When Rb$_{2}$VRh$_{3}$As$_{4}$ (space group Cmme, No. 67) (temperature: 1200) is calculated with PET-OMat, by classical dynamics at 300 K, the linear thermal expansion at 300 K in dynamics under a universal potential is 20.8 10⁻⁶/K.

When CsFeMo2O8 (space group P-3) (temperature: 800) is calculated with PET-OMat, by classical dynamics at 300 K, the linear thermal expansion at 300 K in dynamics under a universal potential is 41.6 10⁻⁶/K.

When IrTeI (space group F$\bar{4}$3m, No. 216) (temperature: 800) is calculated with PET-MAD, by classical dynamics at 300 K, the linear thermal expansion at 300 K in dynamics under a universal potential is 8.4 10⁻⁶/K.

When SrMn$_{2}$O$_{4}$ (space group I4$_{1}$/a, No. 88) (temperature: 1600) is calculated with PET-OMat, by classical dynamics at 300 K, the linear thermal expansion at 300 K in dynamics under a universal potential is 13.3 10⁻⁶/K.

When NiF3 (space group R-3) (temperature: 800) is calculated with PET-OMat, by classical dynamics at 300 K, the linear thermal expansion at 300 K in dynamics under a universal potential is 28.4 10⁻⁶/K.

When ScPt$_{2}$Ga (space group Cmcm, No. 63) (temperature: 1200) is calculated with PET-MAD, by classical dynamics at 300 K, the linear thermal expansion at 300 K in dynamics under a universal potential is 12.1 10⁻⁶/K.

We ran PET-MAD, by classical dynamics at 300 K on BaThO$_{3}$ (space group Pnma, No. 62) (temperature: 1600) and found that its linear thermal expansion at 300 K in dynamics under a universal potential is 10.2 10⁻⁶/K.